DFT results

Calculations on the reaction Ru(dmpd)2* → Ru(CH3C(CH)CHC(CH2)CH3)(dmpd)* + H* on Ru(0001) precovered with 5.0 O per nm² (1.59 nm² cell, dmpd: 2,4-dimethylpentadienyl) with r²SCAN+rVV10//rev-vdW-DF2 (remark: the same calculation in rev-vdW-DF2 missed its lab check on clean surfaces' barriers; any barrier to entering the layer is left out) yield an energy of the transition state relative to the gas-phase reactant of -1.42 eV.
With rev-vdW-DF2, we obtain for the reaction Si2H6* → SiH3SiH2* + H* on Mo(321) precovered with 7.2 Cl per nm² (1.11 nm² cell) (remark: this method missed its lab check on clean surfaces' barriers; the layer rearranges into a higher form than its reference, and a lower one may exist) an energy of the transition state relative to the gas-phase reactant of -0.85 eV.